Computed values

| Crystal | Case | Method | Remark | Binding energy (positive if bound) relative to a free NH radical (charge 0 before and after) [eV] | Binding energy (positive if bound) relative to a free NH radical (Fermi level at the VBM of Si0.5Ge0.5) [eV] | Binding energy (positive if bound) relative to a free NH radical (Fermi level at mid-gap of Si0.5Ge0.5) [eV] | Binding energy (positive if bound) relative to a free NH radical (Fermi level at the CBM of Si0.5Ge0.5) [eV] |
|---|---|---|---|---|---|---|---|
| an O vacancy with added NH near the interface of SiO2 on Si0.5Ge0.5(001) strained to Si | 0.3 Å into the Si0.5Ge0.5 from interface 1 | HISS | one site in one model; not checked against measurements | 6.29 | 6.29 | 6.29 | 6.29 |